DFT results

Rb2MgSiS4 in #70 by r²SCAN with spin–orbit coupling => valence spin splitting 0.00 meV, valence spin splitting coefficient α 0.00 eV Å, conduction spin splitting 0.00 meV, conduction spin splitting coefficient α 0.00 eV Å
Rb3CdB5O10 in #14 by r²SCAN with spin–orbit coupling => valence spin splitting 0.00 meV, valence spin splitting coefficient α 0.00 eV Å, conduction spin splitting 0.00 meV, conduction spin splitting coefficient α 0.00 eV Å
Rb4HCl2F in #10 by r²SCAN with spin–orbit coupling => valence spin splitting 0.00 meV, valence spin splitting coefficient α 0.00 eV Å, conduction spin splitting 0.00 meV, conduction spin splitting coefficient α 0.00 eV Å
Y4GeO8 in #62 by r²SCAN with spin–orbit coupling => valence spin splitting 0.00 meV, valence spin splitting coefficient α 0.00 eV Å, conduction spin splitting 0.00 meV, conduction spin splitting coefficient α 0.00 eV Å
KTl2PO4 in Pmn21 by r²SCAN with spin–orbit coupling => valence spin splitting 0.00 meV, valence spin splitting coefficient α 0.11 eV Å, conduction spin splitting 0.00 meV, conduction spin splitting coefficient α 0.20 eV Å
TiOSCl6 in P-1 by r²SCAN with spin–orbit coupling => valence spin splitting 0.00 meV, valence spin splitting coefficient α 0.00 eV Å, conduction spin splitting 0.00 meV, conduction spin splitting coefficient α 0.00 eV Å
C10H10N2 in #4 by r²SCAN with spin–orbit coupling => valence spin splitting 0.00 meV, conduction spin splitting 0.00 meV
PtS2Cl8 in P21/c by r²SCAN with spin–orbit coupling => valence spin splitting 0.00 meV, valence spin splitting coefficient α 0.00 eV Å, conduction spin splitting 0.00 meV, conduction spin splitting coefficient α 0.00 eV Å
Ga2ZrF6 in #12 by r²SCAN with spin–orbit coupling => valence spin splitting 0.00 meV, valence spin splitting coefficient α 0.00 eV Å, conduction spin splitting 0.00 meV, conduction spin splitting coefficient α 0.00 eV Å
MgGa2TiO6 in #146 by r²SCAN with spin–orbit coupling => valence spin splitting 19 meV, conduction spin splitting 0.00 meV
Ta9VO25 in #82 by r²SCAN with spin–orbit coupling => valence spin splitting 4 meV, conduction spin splitting 11 meV, conduction spin splitting coefficient α 0.11 eV Å
C in Immm by r²SCAN with spin–orbit coupling => valence spin splitting 0.00 meV, valence spin splitting coefficient α 0.00 eV Å, conduction spin splitting 0.00 meV, conduction spin splitting coefficient α 0.00 eV Å
C11H18N2O2 in #2 by r²SCAN with spin–orbit coupling => valence spin splitting 0.00 meV, valence spin splitting coefficient α 0.00 eV Å, conduction spin splitting 0.00 meV, conduction spin splitting coefficient α 0.00 eV Å
K2NaMoO3F3 in #102 by r²SCAN with spin–orbit coupling => valence spin splitting 1 meV, conduction spin splitting 5 meV
RbNaZn2P2 in #164 by r²SCAN with spin–orbit coupling => valence spin splitting 0.00 meV, valence spin splitting coefficient α 0.00 eV Å, conduction spin splitting 0.00 meV, conduction spin splitting coefficient α 0.00 eV Å
IrHBr4 in #15 by r²SCAN with spin–orbit coupling => valence spin splitting 0.00 meV, valence spin splitting coefficient α 0.00 eV Å, conduction spin splitting 0.00 meV, conduction spin splitting coefficient α 0.00 eV Å